First-principles data

Task: estimate the an optimally tuned hybrid with spin-orbit coupling result for BaO4SrTh (Cmc21).
Answer: calculated band-gap energy 5.22 eV

Q: What does r2SCAN give for CoVO(AsO4) (C2/c)?
A: The calculated band-gap energy is 0.34 eV.

Task: estimate the r2SCANh result for GeMg2P4Sn (I-4).
Answer: calculated band-gap energy 2.35 eV

Task: estimate the HSE06 result for HgPbSe4Tl2 (I-42m).
Answer: calculated band-gap energy 0.26 eV

Task: estimate the HSE06 result for bismuth(III) oxide (Pnma).
Answer: calculated band-gap energy 2.83 eV
As measured, Bi2O3 (α, monoclinic, P21/c) has a band gap of 2.85 eV.

Task: estimate the r2SCAN result for Hf2Ta3C3N2 (I4/mmm).
Answer: calculated band-gap energy 0.00 eV

Task: estimate the GW (G₀W₀@r2SCAN) result for Lu2O6 (P63/mmc) (start: r²SCAN).
Answer: calculated band-gap energy 6.40 eV

Q: What does HSE06 give for Cs2F6KSr (Fm-3m)?
A: The calculated band-gap energy is 0.00 eV.

Task: estimate the r2SCAN result for ZrPdCuIn (F-43m).
Answer: calculated band-gap energy 0.00 eV

Task: estimate the HSEsol result for Br6NbRb (F-43m).
Answer: calculated band-gap energy 2.30 eV

Task: estimate the HSEsol result for AlCuSe4Sn (I-4).
Answer: calculated band-gap energy 1.32 eV
In experiments on AlCuSe4Sn (tetragonal), the band gap is 1.9 eV.

Q: What does HSE06 give for AgBr3Na2 (P-3m1)?
A: The calculated band-gap energy is 3.82 eV.

Q: What does HSE06 give for Se3TaTl (P63mc)?
A: The calculated band-gap energy is 0.00 eV.

Q: What does r2SCAN+rVV10 give for CuGaP4Si2 (I-4)?
A: The calculated band-gap energy is 1.11 eV.

Q: What does HSE06 give for CsPaF6 (P-31c)?
A: The calculated band-gap energy is 6.85 eV.

Task: estimate the HSEsol result for chalcopyrite zinc silicon phosphide (I-42d).
Answer: calculated band-gap energy 1.87 eV
When it is measured, the band gap is 2.07 eV (chalcopyrite, 298 K, pseudodirect, possibly indirect).